Relaxed structures from a DFT study of one Ar atom in amorphous Na2Si2O5

They can include metastable forms, forms that only their symmetry keeps from distorting, and reference structures, such as a clean host or a free molecule. Many lattices were held, and may come from another functional. Learned potentials proposed many of the starting structures, and made any amorphous part.

A cell of the film with one added Ar (1 Ar, 24 Na, 60 O and 24 Si atoms), relaxed in r2SCAN+rVV10:
109
Lattice="12.013 0.8759 -0.0353 0.8504 10.7735 -0.0115 -0.0292 -0.0181 11.2346" pbc="T T T"
O 8.927 8.063 0.104
O 1.128 3.013 0.198
Na 8.272 1.296 0.311
O 11.351 6.848 0.318
O 3.103 8.399 0.32
O 7.583 10.316 0.476
Na 3.021 1.559 0.599
Na 4.36 6.33 0.637
O 5.084 10.129 0.676
O 7.321 3.396 0.894
Na 7.578 5.848 0.929
Na 1.337 7.1 1.213
Si 8.293 9.054 1.198
Si 3.987 9.253 1.407
Si 0.946 3.153 1.761
O 9.566 5.705 1.927
Si 11.002 6.33 1.881
O 4.93 3.937 1.989
O 9.442 9.831 2.043
O 2.878 5.645 2.083
O 7.338 8.068 2.088
O 11.969 2.799 2.23
Si 6.44 3.221 2.23
O 12.236 5.365 2.292
O 4.747 8.125 2.3
O 3.054 10.214 2.324
O 6.084 1.576 2.39
O 2.427 3.026 2.511
O 11.262 7.704 2.732
O 9.937 1.189 2.793
Si 3.495 4.346 2.779
O 1.103 8.601 2.966
Si 6.117 8.349 3.2
Si 9.893 10.708 3.316
Si 11.234 2.001 3.402
O 6.317 9.95 3.428
O 7.138 3.74 3.573
Si 2.165 9.703 3.617
Si 6.105 0.627 3.685
Si 11.964 8.666 3.828
Na 8.962 5.007 3.928
O 0.33 0.158 4.124
O 8.56 11.213 4.124
O 10.833 9.822 4.285
O 3.727 4.454 4.367
Na 2.819 6.671 4.441
O 10.561 2.957 4.548
O 6.074 7.452 4.494
Na 2.777 2.196 4.672
O 5.211 1.279 4.843
Na 5.881 5.12 4.785
Ar 9.032 7.713 4.784
O 3.053 9.136 4.781
O 0.61 7.168 5.124
Na 8.181 2.516 5.278
O 10.658 5.467 5.432
Si 11.263 4.033 5.604
O 0.884 2.869 5.665
Na 4.6 8.356 6.297
Si 5.083 1.638 6.438
Na 1.602 8.771 6.411
Na 7.203 7.307 6.548
O 6.262 2.754 6.603
O 7.538 5.03 6.631
Na 0.543 5.664 6.652
Na 9.968 9.939 6.701
O 3.643 2.146 6.781
Na 3.38 4.391 6.783
O 2.889 6.771 6.886
O 8.937 1.452 7.113
O 11.127 3.594 7.203
O 6.314 11.062 7.254
Si 0.853 2.643 7.391
Si 6.776 3.979 7.545
Na 11.076 1.285 7.675
Na 9.57 5.211 7.682
O 8.086 9.107 7.678
O 11.952 9.847 7.772
O 1.095 1.22 8.02
O 1.434 3.985 7.997
O 5.616 7.177 8.054
O 5.421 4.525 8.306
Si 7.318 10.329 8.321
Si 2.699 7.01 8.434
Si 8.528 1.806 8.612
Na 3.181 0.94 8.741
O 7.72 3.303 8.713
O 1.108 6.777 8.887
O 2.954 8.59 8.883
O 7.395 0.684 9.099
Si 5.243 6.015 9.058
Si 12.107 8.975 9.069
O 3.587 6.031 9.415
Na 7.417 7.671 9.449
O 10.696 8.351 9.531
O 6.304 9.807 9.537
O 9.663 1.933 9.749
O 9.39 6.027 9.779
Na 1.335 4.692 10.053
Na 12.081 2.186 10.224
Si 2.412 9.281 10.285
Na 5.834 3.434 10.44
O 0.809 8.883 10.377
O 6.028 5.963 10.456
Si 10.092 7.227 10.524
O 2.759 10.787 10.488
O 4.927 1.436 10.596
Na 9.069 3.989 10.723
Si 6.169 10.719 10.896

A cell of the film with one added Ar (1 Ar, 24 Na, 60 O and 24 Si atoms), relaxed in r2SCAN+rVV10:
109
Lattice="12.013 0.8759 -0.0353 0.8504 10.7735 -0.0115 -0.0292 -0.0181 11.2346" pbc="T T T"
O 9.071 8.256 0.071
Na 8.111 1.361 0.157
O 3.247 8.345 0.238
O 0.907 2.954 0.256
O 11.374 6.902 0.435
Na 2.917 1.542 0.515
O 7.551 10.355 0.492
Na 4.426 6.275 0.576
Ar 11.718 11.383 0.614
Na 7.663 5.796 0.746
O 5.026 10.22 0.718
O 7.333 3.396 0.869
Na 1.342 7.161 1.208
Si 8.354 9.142 1.196
Si 4.018 9.198 1.405
Si 0.881 3.124 1.831
O 4.929 3.957 1.924
O 9.594 5.546 1.886
O 2.855 5.622 1.963
Si 10.979 6.284 1.957
O 7.448 8.07 2.029
O 9.418 9.958 2.109
Si 6.443 3.258 2.204
O 4.849 8.085 2.26
O 2.933 10.022 2.291
O 6.086 1.618 2.415
O 2.425 3.006 2.441
O 12.253 5.375 2.38
O 11.957 2.806 2.454
Si 3.484 4.343 2.693
O 11.044 7.604 2.914
Si 6.233 8.336 3.138
O 0.888 8.554 3.051
O 9.899 1.196 3.173
O 6.325 9.946 3.342
O 7.125 3.828 3.531
Si 9.8 10.702 3.488
Si 11.253 1.988 3.634
Si 2.08 9.569 3.631
Si 6.043 0.638 3.682
Na 8.764 5.357 3.997
Si 11.79 8.588 3.959
O 0.372 0.085 4.241
O 8.448 11.225 4.235
O 3.694 4.465 4.283
O 6.315 7.444 4.435
O 10.605 9.673 4.445
Na 2.662 6.56 4.459
Na 2.707 2.246 4.66
Na 5.827 5.152 4.743
O 3.018 8.94 4.722
O 5.061 1.214 4.811
O 10.632 2.95 4.785
Na 8.229 2.598 5.197
O 12.543 8.024 5.197
O 10.532 5.564 5.448
O 0.879 3.117 5.712
Si 11.229 4.187 5.694
Na 4.685 8.229 6.161
Si 5.04 1.653 6.391
O 6.215 2.788 6.446
Na 1.637 8.768 6.449
O 7.555 5.035 6.527
Na 7.436 7.346 6.465
Na 0.498 5.623 6.739
O 3.607 2.16 6.761
Na 3.397 4.376 6.761
O 3 6.703 6.788
Na 9.978 9.942 6.791
O 8.932 1.48 7.065
O 11.182 3.779 7.31
O 6.318 11.13 7.267
Si 0.903 2.719 7.406
Si 6.748 3.993 7.408
Na 11.079 1.323 7.505
O 8.087 9.163 7.709
O 11.982 9.887 7.844
O 1.092 1.224 7.87
Na 9.426 5.028 7.977
O 5.722 7.186 7.966
O 1.57 3.952 8.13
O 5.412 4.551 8.182
Si 2.766 6.958 8.324
Si 7.313 10.391 8.337
Na 3.165 0.859 8.644
Si 8.526 1.877 8.555
O 7.665 3.327 8.59
O 1.166 6.702 8.697
O 2.995 8.546 8.774
Si 5.303 6.031 8.963
Si 12.172 8.861 9.019
O 7.42 0.738 9.099
O 3.653 6.04 9.349
O 10.79 8.141 9.435
Na 7.427 7.729 9.453
O 6.285 9.871 9.552
O 9.656 2.088 9.674
Na 0.101 1.352 10.037
O 9.341 5.98 10.023
Na 1.426 4.689 10.166
Si 2.48 9.175 10.215
Na 5.906 3.465 10.351
O 6.075 5.96 10.364
O 0.939 8.591 10.377
O 2.702 10.713 10.38
O 4.916 1.488 10.617
Si 10.135 7.219 10.594
Si 6.133 10.767 10.926
Na 9.457 3.951 11.192

A cell of the film with one added Ar (1 Ar, 24 Na, 60 O and 24 Si atoms), relaxed in r2SCAN+rVV10:
109
Lattice="12.013 0.8759 -0.0353 0.8504 10.7735 -0.0115 -0.0292 -0.0181 11.2346" pbc="T T T"
Na 9.581 3.941 0.063
O 8.959 8.112 0.091
O 0.875 2.911 0.236
O 3.225 8.405 0.235
Na 8.144 1.33 0.254
Na 2.98 1.622 0.458
O 11.414 6.959 0.457
O 7.55 10.304 0.548
Na 4.45 6.291 0.615
Na 7.728 5.804 0.652
O 5.028 10.265 0.758
O 7.372 3.407 0.912
Na 1.387 7.15 1.166
Si 8.341 9.068 1.219
Si 4.031 9.218 1.41
Si 0.913 3.117 1.806
O 9.637 5.524 1.791
O 4.957 3.986 1.921
O 2.896 5.669 2.021
Si 11.008 6.271 1.957
O 9.48 9.868 2.049
O 7.469 8.015 2.112
Si 6.455 3.268 2.225
O 12.311 5.386 2.326
O 4.872 8.105 2.25
O 2.956 10.015 2.322
O 6.076 1.629 2.428
O 2.471 3.027 2.384
O 12.042 2.798 2.493
Si 3.513 4.359 2.698
O 10.026 1.105 2.898
O 11.01 7.581 2.926
O 0.943 8.459 3.019
Si 6.231 8.325 3.175
O 6.398 9.932 3.375
Si 9.888 10.683 3.376
Si 11.304 1.88 3.568
O 7.114 3.823 3.57
Si 2.112 9.483 3.626
Si 6.116 0.633 3.684
Na 8.659 5.452 3.803
Si 11.812 8.553 3.935
O 8.564 11.264 4.137
O 1.235 10.747 4.217
O 3.711 4.436 4.294
Na 2.652 6.519 4.443
O 10.681 9.709 4.401
O 6.259 7.422 4.469
Na 2.727 2.24 4.601
O 3.037 8.856 4.728
O 10.662 2.684 4.824
Na 5.828 5.11 4.813
O 10.589 5.357 4.843
O 5.179 1.17 4.865
Na 8.234 2.677 5.248
O 12.539 7.981 5.183
Si 11.243 4.107 5.476
O 0.89 3.032 5.632
Na 4.623 8.184 6.199
Si 5.035 1.681 6.41
Na 1.608 8.716 6.435
O 6.183 2.842 6.475
Na 7.329 7.339 6.494
O 3.573 2.165 6.692
O 7.562 5.041 6.655
Na 3.397 4.382 6.798
Na 0.646 5.642 6.759
Na 9.893 10.045 6.775
O 2.884 6.697 6.883
Ar 10.026 7.248 6.905
O 8.912 1.546 7.144
O 11.123 3.949 7.136
Na 11.08 1.326 7.15
Si 0.816 2.776 7.347
O 5.412 0.462 7.413
Si 6.719 3.993 7.494
O 7.987 9.209 7.659
O 11.944 9.919 7.808
O 0.953 1.301 7.89
O 5.656 7.192 7.982
O 1.512 4.001 8.066
O 5.365 4.555 8.241
Na 9.375 4.791 8.157
Si 2.709 6.997 8.424
Si 7.272 10.414 8.384
Na 3.081 0.902 8.555
Si 8.515 1.86 8.654
O 7.594 3.285 8.687
O 2.967 8.595 8.802
O 1.114 6.803 8.876
Si 5.263 6.047 9
Si 12.134 9.02 9.087
O 7.453 0.677 9.165
O 3.625 6.08 9.422
Na 7.42 7.747 9.422
O 10.752 8.369 9.601
O 6.281 9.858 9.606
O 9.622 2.093 9.796
Na 12.021 2.067 10.032
O 9.513 5.971 9.976
Na 1.182 4.668 10.126
Si 2.49 9.289 10.227
Na 5.926 3.486 10.415
O 6.084 5.987 10.373
O 0.888 8.899 10.384
O 2.812 10.809 10.359
Si 10.168 7.253 10.619
O 5.011 1.504 10.668
Si 6.156 10.771 10.971

A cell of the film with one added Ar (1 Ar, 24 Na, 60 O and 24 Si atoms), relaxed in r2SCAN+rVV10:
109
Lattice="12.013 0.8759 -0.0353 0.8504 10.7735 -0.0115 -0.0292 -0.0181 11.2346" pbc="T T T"
O 8.927 7.974 0.094
Na 8.174 1.343 0.186
O 0.461 3.07 0.242
O 3.208 8.388 0.234
Na 4.43 6.243 0.511
O 7.634 10.256 0.501
O 11.413 6.994 0.552
O 5.124 10.116 0.735
Na 3.193 1.45 0.774
Na 7.663 5.747 0.789
O 7.333 3.373 0.896
Na 1.398 7.158 1.148
Si 8.368 9.005 1.205
Si 4.043 9.162 1.412
Si 0.794 3.155 1.786
O 4.914 3.992 1.899
O 9.616 5.526 1.866
O 2.867 5.702 1.975
Si 10.981 6.29 2.029
O 9.532 9.793 2.014
O 7.451 8.024 2.122
O 2.396 3.062 2.25
Si 6.397 3.236 2.197
O 4.843 8.034 2.265
O 2.985 10.017 2.311
O 5.946 1.608 2.381
O 12.056 2.741 2.442
O 12.239 5.371 2.489
Si 3.451 4.379 2.64
O 9.98 1.118 2.875
O 10.974 7.572 3.027
O 0.923 8.481 3.011
Si 6.2 8.308 3.178
Si 9.859 10.673 3.327
O 6.298 9.923 3.372
Si 11.258 1.908 3.535
Si 6.038 0.621 3.644
O 7.067 3.76 3.551
Si 2.093 9.518 3.614
Na 8.747 5.265 3.978
Si 11.797 8.6 3.96
O 8.499 11.238 4.032
O 3.627 4.426 4.241
O 1.181 10.772 4.204
O 10.653 9.749 4.393
Na 2.614 6.539 4.484
O 6.246 7.423 4.479
Na 2.709 2.3 4.629
O 10.561 2.859 4.658
Na 5.779 5.115 4.746
O 3.022 8.899 4.716
O 5.145 1.198 4.843
Na 8.185 2.543 5.204
O 12.525 8.072 5.226
O 10.533 5.473 5.388
Si 11.189 4.069 5.605
O 0.828 2.947 5.667
Na 4.653 8.205 6.185
Si 5.047 1.668 6.406
Na 7.451 7.363 6.415
Na 1.643 8.789 6.447
O 6.232 2.787 6.49
O 7.566 5.037 6.513
O 3.612 2.206 6.739
Na 12.378 6.6 6.745
Na 10.007 9.966 6.713
Na 3.312 4.426 6.857
O 2.866 6.767 6.907
O 8.946 1.473 7.079
O 11.088 3.645 7.215
O 5.423 0.385 7.337
Si 0.801 2.709 7.389
Si 6.773 4.007 7.422
Na 11.095 1.307 7.542
O 8.112 9.208 7.639
O 11.975 9.877 7.812
Na 9.458 5.013 7.871
O 5.787 7.212 7.914
O 1.084 1.285 8.005
O 1.338 4.062 8.015
O 5.436 4.585 8.192
Si 7.331 10.403 8.323
Si 2.731 7.064 8.451
Si 8.552 1.867 8.574
O 7.719 3.345 8.595
Na 3.197 0.941 8.669
O 2.977 8.675 8.817
Si 5.362 6.09 8.944
O 1.163 6.85 9.004
O 7.425 0.746 9.098
Si 12.173 9.072 9.144
O 3.743 6.194 9.379
Na 7.486 7.77 9.394
O 6.354 9.817 9.551
O 9.677 2.018 9.717
O 10.79 8.471 9.714
O 9.837 5.962 9.847
Na 0.558 4.69 9.983
Na 12.075 2.049 10.169
Na 6.01 3.42 10.321
Ar 3.17 3.561 10.297
O 6.177 6.003 10.324
Si 2.527 9.351 10.257
O 0.904 9.046 10.388
O 2.902 10.851 10.48
Si 10.23 7.268 10.64
O 5.07 1.421 10.685
Si 6.221 10.685 10.94
Na 9.751 3.961 11.192

A cell of the film with one added Ar (1 Ar, 24 Na, 60 O and 24 Si atoms), relaxed in r2SCAN+rVV10:
109
Lattice="12.013 0.8759 -0.0353 0.8504 10.7735 -0.0115 -0.0292 -0.0181 11.2346" pbc="T T T"
O 8.957 8.084 0.085
Na 8.297 1.293 0.212
O 3.232 8.317 0.237
O 1.047 2.922 0.275
O 11.381 6.872 0.383
O 7.579 10.338 0.468
Na 3.021 1.516 0.648
Na 4.415 6.227 0.577
O 5.086 10.155 0.708
O 7.342 3.358 0.832
Na 7.622 5.842 0.806
Na 1.366 7.107 1.111
Si 8.367 9.114 1.165
Si 4.052 9.152 1.384
Si 0.965 3.098 1.843
O 9.603 5.423 1.751
O 4.975 4.01 1.923
Si 10.961 6.202 1.875
O 9.529 9.952 1.93
O 2.857 5.62 2.01
O 7.505 8.132 2.131
Si 6.463 3.238 2.173
O 4.903 8.058 2.236
O 12.251 5.331 2.344
O 2.942 9.961 2.258
O 6.003 1.62 2.369
O 12.106 2.722 2.44
O 2.49 3.016 2.506
Si 3.54 4.358 2.721
O 10.008 1.142 2.945
O 10.902 7.506 2.857
O 0.791 8.449 2.892
Si 6.234 8.358 3.175
Si 9.855 10.701 3.321
O 6.267 9.973 3.422
O 7.183 3.766 3.501
Si 2.035 9.385 3.509
Si 11.34 1.875 3.555
Si 6.05 0.664 3.658
Si 11.701 8.516 3.839
Na 8.824 5.324 3.913
O 8.507 11.253 4.057
O 1.225 10.674 4.181
O 3.769 4.482 4.31
O 10.578 9.66 4.327
Na 2.458 6.362 4.404
O 6.306 7.432 4.449
O 2.926 8.594 4.52
O 10.711 2.802 4.733
O 5.178 1.315 4.839
Na 2.845 2.329 4.754
Na 5.923 5.082 4.762
O 12.418 7.94 5.092
Na 8.313 2.54 5.192
O 10.575 5.431 5.352
Si 11.278 4.064 5.637
O 0.924 3.005 5.749
Na 4.561 7.824 5.985
Na 1.575 8.601 6.304
Si 5.21 1.758 6.421
O 6.382 2.897 6.432
Na 7.391 7.456 6.477
O 7.618 5.166 6.59
Ar 3.781 10.291 6.631
Na 10.05 9.955 6.719
Na 0.46 5.694 6.779
O 3.802 2.287 6.858
Na 3.41 4.438 6.913
O 2.777 6.677 6.888
O 9.031 1.456 7.108
O 5.708 0.469 7.256
O 11.151 3.716 7.265
Si 0.852 2.769 7.48
Si 6.882 4.064 7.457
Na 11.196 1.296 7.582
O 8.187 9.187 7.732
Na 9.554 5.201 7.76
O 12.05 9.838 7.788
O 5.659 7.174 7.928
O 1.125 1.351 8.097
O 1.459 4.084 8.109
O 5.52 4.542 8.253
Si 7.43 10.433 8.348
Si 2.694 6.951 8.444
Si 8.64 1.871 8.597
O 7.824 3.36 8.607
Na 3.239 1.205 8.847
O 2.982 8.521 8.857
Si 5.313 6.042 8.979
O 1.128 6.756 8.99
Si 12.178 9.001 9.114
O 7.512 0.765 9.164
O 3.662 5.989 9.356
Na 7.424 7.754 9.411
O 6.344 9.905 9.508
O 10.758 8.414 9.594
O 9.764 2.019 9.74
O 9.49 6.037 9.804
Na 1.243 4.673 10.191
Na 0.112 1.213 10.259
Na 5.958 3.404 10.313
Si 2.518 9.251 10.251
O 6.098 6.041 10.375
O 0.897 8.919 10.403
O 2.875 10.756 10.435
Si 10.149 7.258 10.545
O 4.916 1.476 10.626
Si 6.159 10.754 10.905
Na 9.336 4.008 10.963

A cell of the film with one added Ar (1 Ar, 24 Na, 60 O and 24 Si atoms), relaxed in r2SCAN+rVV10:
109
Lattice="12.013 0.8759 -0.0353 0.8504 10.7735 -0.0115 -0.0292 -0.0181 11.2346" pbc="T T T"
O 8.911 8.074 0.117
O 1.098 3.018 0.213
Na 8.206 1.329 0.332
O 11.338 6.863 0.318
O 3.083 8.412 0.322
O 7.555 10.321 0.478
Na 3.002 1.586 0.594
Na 4.347 6.336 0.665
O 5.056 10.154 0.684
O 7.299 3.429 0.906
Na 7.559 5.878 0.931
Na 1.322 7.104 1.217
Si 8.274 9.069 1.207
Si 3.964 9.267 1.41
Si 0.927 3.163 1.776
O 9.557 5.69 1.906
Si 10.985 6.337 1.877
O 4.911 3.953 2.008
O 9.416 9.856 2.048
O 2.859 5.658 2.103
O 7.323 8.083 2.102
Si 6.423 3.245 2.244
O 11.951 2.815 2.259
O 12.224 5.385 2.298
O 4.732 8.141 2.299
O 3.023 10.22 2.329
O 6.08 1.595 2.396
O 2.41 3.037 2.521
O 11.22 7.712 2.735
O 9.915 1.205 2.808
Si 3.475 4.358 2.797
O 1.069 8.606 2.965
Si 6.096 8.369 3.207
Si 9.869 10.724 3.326
Si 11.214 2.009 3.422
O 6.295 9.971 3.431
O 7.122 3.76 3.587
Si 2.137 9.701 3.619
Si 6.087 0.646 3.693
Si 11.931 8.672 3.829
Na 8.96 5.015 3.919
O 0.306 0.156 4.138
O 8.538 11.227 4.139
O 10.807 9.83 4.29
O 3.705 4.462 4.385
Na 2.789 6.676 4.457
O 6.049 7.475 4.504
O 10.542 2.961 4.571
Na 2.754 2.205 4.689
O 5.19 1.303 4.847
Na 5.862 5.134 4.798
Ar 9.009 7.715 4.788
O 3.028 9.126 4.778
O 0.581 7.171 5.122
Na 8.162 2.534 5.297
O 10.635 5.474 5.445
Si 11.241 4.043 5.623
O 0.863 2.88 5.682
Na 4.575 8.341 6.292
Si 5.065 1.663 6.443
Na 1.579 8.778 6.412
O 6.242 2.78 6.608
O 7.515 5.055 6.647
Na 7.19 7.331 6.56
Na 0.535 5.684 6.668
Na 9.94 9.956 6.715
O 3.625 2.168 6.793
Na 3.349 4.396 6.808
O 2.853 6.774 6.896
O 8.919 1.469 7.134
O 11.107 3.604 7.222
O 6.299 11.087 7.257
Si 0.831 2.652 7.408
Si 6.757 4 7.558
Na 11.059 1.292 7.684
Na 9.546 5.223 7.695
O 8.06 9.127 7.693
O 11.931 9.853 7.771
O 1.078 1.227 8.028
O 1.41 3.994 8.019
O 5.588 7.191 8.057
O 5.403 4.542 8.324
Si 7.294 10.354 8.33
Si 2.672 7.02 8.444
Si 8.508 1.826 8.631
Na 3.168 0.938 8.741
O 7.7 3.32 8.724
O 1.084 6.79 8.905
O 2.932 8.6 8.886
O 7.372 0.704 9.113
Si 5.218 6.034 9.069
Si 12.084 8.991 9.075
O 3.562 6.042 9.424
Na 7.382 7.699 9.459
O 10.673 8.37 9.538
O 6.268 9.834 9.538
O 9.639 1.95 9.773
O 9.371 6.04 9.788
Na 1.301 4.703 10.072
Na 12.059 2.183 10.236
Si 2.394 9.295 10.287
Na 5.822 3.457 10.442
O 0.788 8.909 10.376
O 6.001 5.996 10.467
Si 10.073 7.243 10.529
O 2.748 10.8 10.489
O 4.916 1.46 10.613
Na 9.101 4.009 10.786
Si 6.144 10.738 10.905

A cell of the film with one added Ar (1 Ar, 24 Na, 60 O and 24 Si atoms), relaxed in r2SCAN+rVV10:
109
Lattice="10.5863 -0.2178 0.1913 -0.2059 11.5864 0.1078 0.2022 0.1109 12.012" pbc="T T T"
O 6.296 1.399 0.228
Ar 6.903 7.669 0.408
O 4.786 3.48 0.64
Na 1.017 5.817 0.628
O 2.23 0.601 0.83
O 9.863 2.361 0.981
Na 3.872 10.81 1.042
Si 9.095 3.719 1.083
O 7.448 3.58 1.156
Si 4.223 4.975 1.196
O 3.789 8.202 1.281
O 9.272 9.769 1.542
Na 10.401 0.282 1.567
O 2.702 4.811 1.659
Na 2.797 2.525 1.752
O 5.266 5.433 2.29
O 8.86 7.262 2.365
O 9.452 4.602 2.481
O 1.609 7.822 2.762
Si 3.219 8.233 2.818
Si 8.894 8.89 2.782
Na 6.077 3.491 3.028
O 3.174 9.858 3.105
Na 6.138 7.189 3.16
Si 9.085 5.955 3.285
O 7.452 9.171 3.499
O 4.022 2.83 3.646
Na 3.556 5.171 3.917
O 4.032 7.467 3.924
Si 0.585 7.927 4.018
O 10.05 8.882 3.987
O 7.747 5.779 4.196
O 10.373 6.269 4.25
O 5.377 10.575 4.262
O 3.277 0.364 4.455
Si 3.783 10.5 4.478
Na 10.528 3.61 4.703
Si 6.851 10.063 4.782
Si 3.84 1.843 4.851
O 7.778 11.405 4.878
O 6.875 3.514 5.129
O 9.943 1.612 5.395
O 1.229 8.174 5.454
Si 7.597 4.934 5.608
O 5.226 1.53 5.682
O 3.398 9.643 5.779
O 2.737 2.374 5.937
Si 8.845 0.619 5.952
Na 4.722 7.798 6.143
O 6.752 9.158 6.084
Na 1.134 0.581 6.246
O 1.323 4.564 6.174
Si 6.415 2.421 6.26
O 3.997 4.688 6.341
O 8.955 4.676 6.321
O 6.405 5.727 6.471
Na 9.786 9.217 6.453
Si 2.612 3.836 6.665
Na 0.106 6.282 6.666
Si 2.149 8.966 6.653
O 7.627 1.509 6.792
O 9.123 11.15 7.139
O 1.25 10.085 7.319
Na 10.128 3.076 7.443
Si 5.28 4.872 7.362
O 5.931 3.348 7.536
O 2.767 7.854 7.602
Na 7.319 7.612 7.708
O 9.51 7.605 7.878
Na 7.095 10.65 7.956
O 3.31 0.933 8.312
O 0.707 1.631 8.278
O 2.673 3.499 8.3
O 4.91 5.542 8.726
Si 2.129 2.008 8.804
Na 7.636 2.618 9.012
O 4.787 10.392 8.988
Na 10.351 10.811 8.997
Na 2.647 6.201 9.075
Si 4.182 0.121 9.391
Si 9.76 7.369 9.425
O 0.276 6.267 9.497
O 6.941 8.945 9.512
Na 1.955 9.054 9.509
O 9.508 3.681 9.551
O 5.332 1.15 9.951
Na 4.496 3.526 10
O 8.538 6.318 10.02
Si 5.622 9.502 10.143
O 7.983 0.558 10.154
Si 9.626 5.067 10.275
O 10.164 8.644 10.286
Na 6.333 6.023 10.385
O 2.284 2.027 10.452
Na 10.009 1.752 10.662
O 6.678 3.739 10.662
O 4.596 8.408 10.73
O 2.979 11.163 10.683
Si 6.593 0.581 10.901
O 0.371 11.58 11.125
Si 2.025 0.589 11.315
Na 8.718 10.121 11.288
O 2.202 7.603 11.427
O 5.88 10.621 11.384
Si 3.73 7.584 11.834
O 9.757 4.914 11.929
O 4.437 6.093 11.853
Si 6.493 3.17 12.114
Na 0.588 9.235 12.063

A cell of the film with one added Ar (1 Ar, 24 Na, 60 O and 24 Si atoms), relaxed in r2SCAN+rVV10:
109
Lattice="10.5863 -0.2178 0.1913 -0.2059 11.5864 0.1078 0.2022 0.1109 12.012" pbc="T T T"
O 6.263 1.452 0.157
O 4.767 3.492 0.622
Na 1.034 5.829 0.593
O 2.275 0.605 0.843
O 9.847 2.38 0.93
Si 9.088 3.744 1.031
O 7.439 3.643 1.077
Na 3.913 10.838 1.068
Si 4.197 4.972 1.192
O 3.832 8.176 1.313
Na 10.35 0.274 1.467
O 9.126 9.774 1.468
O 2.682 4.803 1.671
Na 2.806 2.522 1.766
O 5.246 5.445 2.272
O 8.694 7.262 2.292
O 9.423 4.615 2.437
Ar 7.504 1.094 2.708
O 1.606 7.887 2.733
Si 8.787 8.889 2.717
Si 3.226 8.236 2.835
Na 6.099 3.546 3.019
Na 6.108 7.202 3.117
O 3.249 9.863 3.114
Si 9.024 5.97 3.22
O 7.387 9.165 3.516
O 4.056 2.82 3.643
Na 3.551 5.158 3.914
O 3.997 7.441 3.949
O 9.992 8.906 3.871
Si 0.535 7.976 3.951
O 10.328 6.32 4.149
O 7.719 5.753 4.167
O 5.396 10.577 4.394
O 3.29 0.359 4.473
Si 3.795 10.495 4.517
Na 10.505 3.576 4.729
Si 3.861 1.84 4.852
Si 6.839 9.966 4.877
O 6.899 3.494 5.14
O 7.84 11.224 5.091
O 1.143 8.234 5.403
O 9.932 1.561 5.451
Si 7.617 4.926 5.592
O 5.235 1.528 5.699
O 3.363 9.615 5.786
O 2.751 2.383 5.928
Si 8.859 0.58 6.08
O 6.713 9.006 6.134
O 1.333 4.561 6.189
Na 4.665 7.732 6.17
Na 1.16 0.584 6.292
Si 6.423 2.418 6.279
O 4.011 4.703 6.34
O 8.991 4.685 6.282
O 6.434 5.714 6.465
Na 9.732 9.257 6.463
Na 0.131 6.311 6.641
Si 2.088 8.954 6.629
Si 2.633 3.841 6.664
O 7.618 1.498 6.835
O 1.232 10.085 7.326
O 9.144 11.174 7.317
Si 5.301 4.885 7.359
Na 10.148 3.088 7.466
O 5.931 3.355 7.544
O 2.667 7.801 7.553
Na 7.307 7.537 7.782
O 9.507 7.613 7.862
Na 7.093 10.588 7.979
O 3.325 0.893 8.302
O 0.742 1.652 8.308
O 2.725 3.489 8.297
O 4.94 5.599 8.705
Si 2.177 2.001 8.81
Na 7.625 2.623 9.021
O 4.816 10.336 9.009
Na 2.65 6.186 9.058
Na 10.4 10.81 9.079
Si 4.222 0.093 9.373
Si 9.777 7.384 9.406
O 9.489 3.695 9.544
O 0.284 6.272 9.468
Na 1.952 9.046 9.488
O 7.007 8.941 9.602
O 5.393 1.125 9.87
Na 4.492 3.56 9.969
O 8.548 6.347 10.017
O 8.029 0.555 10.172
Si 5.667 9.495 10.195
Si 9.628 5.086 10.253
O 10.199 8.652 10.267
Na 6.334 6.119 10.443
O 2.361 2.029 10.454
Na 10.034 1.742 10.629
O 6.636 3.801 10.614
O 3.042 11.166 10.698
O 4.689 8.373 10.791
Si 6.622 0.591 10.878
O 0.435 11.59 11.135
Na 8.614 10.006 11.228
Si 2.09 0.596 11.324
O 2.227 7.666 11.432
O 5.907 10.641 11.406
O 4.399 6.079 11.847
O 9.788 4.943 11.901
Si 3.746 7.591 11.859
Si 6.469 3.22 12.062
Na 0.572 9.29 12.052
